First-principles data

PBEsol run on cubic hafnium ruthenium germanide HfRu₂Ge in Fm3̄m, cubic finished: near-Fermi-level density of states (DOS, window half-width ≈ 0.4 eV) = 0.181 states/eV per atom
r2SCAN+D3(BJ) run on tetragonal vanadium selenide V₂Se in P4/nmm, tetragonal, Te_Se center, 1/8 substitution finished: near-Fermi-level density of states (DOS, window half-width ≈ 0.4 eV) = 0.746 states/eV per atom